First-principles data

compound, system, theory, remark, bond dissociation energy at 0 K [eV]
gas-phase dissociation WCl5(NEt2) → WCl5 + NEt2, -, B2GP-PLYP-D3(BJ)//ωB97X-D3(BJ), not checked against measurements, 2.58
gas-phase dissociation Cu(nacnac)(OH2) → Cu(nacnac) + H2O, "nacnac: N,N'-dimethyl-2,4-pentanediiminato", ωB97M-V//ωB97X-D3(BJ), not checked against measurements, 0.32
the gas-phase dissociation Mg(OH)(hfac) → Mg(OH) + hfac, hfac: hexafluoroacetylacetonato, r²SCAN-D4//ωB97X-D3(BJ), not checked against measurements, 5.27
the gas-phase dissociation Cr(CO)5(N2) → Cr(CO)4(N2) + CO, -, ωB97M-V//ωB97X-D3(BJ), not checked against measurements, 1.54
the gas-phase dissociation MgCp(NHtBu) → MgCp + NHtBu, -, ωB97M-V//ωB97X-D3(BJ), not checked against measurements, 3.40
bond scission in a free Pt(C₂H₄)(CO)₂ molecule to form Pt(C₂H₄)(CO) and CO, -, CCSD(T)//ωB97X-D3(BJ), not checked against measurements, 1.27
gas-phase dissociation SnCl2(NHMe2) → SnCl2 + HNMe2, -, CCSD(T)//ωB97X-D3(BJ), not checked against measurements, 1.20
gas-phase dissociation SeMePh → SePh + CH3, -, r²SCAN-D4//ωB97X-D3(BJ), not checked against measurements, 2.31